Simulation summary

| compound | symmetry | system | functional | remark | result |
|---|---|---|---|---|---|
| Ta2Si3C5 | P3m1 | - | r²SCAN | - | volume 12 Å³/atom |
| LiAuP₂ | C2/m, #12 | - | HSE | - | volume 19 Å³/atom |
| CaGaAlSe₂S₂ | P2₁, #4 | - | SevenNet-0 (machine-learned potential) | - | volume 25 Å³/atom |
| Sr₅MgO₆ | C2/m, #12 | (100)-plane biaxial strain: +2% | HSE06+BSE | - | refractive index at 589 nm with excitons 2.018 |
| TiZrS₃Se | Cm, #8 | keeping the HfZrS₃Se lattice | rVV10 | - | lowest optical phonon at the zone centre (negative if imaginary) -67.85 cm⁻¹ |
| Ga₃AlAsSb₃ | P3m1, #156 | - | GGA-PBEsol | - | formation energy -0.1 eV/atom |
| Ti₄GePN₂ | P6̄m2, #187 | - | PET-OMat-S (machine-learned potential) | - | shear modulus (Hill average) 95.22 GPa; Young's modulus (Hill average) 241.4 GPa; elastic constant C11 268.1 GPa; elastic constant C12 102.7 GPa; elastic constant C13 135.7 GPa; elastic constant C33 279.7 GPa |
| Li2SnGeSe3S | Cm | - | BEEF-vdW | - | calculated band gap 1.5 eV |
| ScNbO₄ | C2/c, #15 | - | HSE | - | electron effective mass 1.51 m_e |
| LiSbSe₂ | R3̄m, #166 | - | DFT-LDA | - | electron effective mass 0.16 m_e |
| NbW₆ | R3̄m, #166 | - | GGA-PBEsol | without LO-TO splitting | highest zone-center phonon 248 cm-1 |
| In₇As₂Sb₅ | R3m, #160 | - | r²SCAN | - | formation energy -0.3 eV/atom |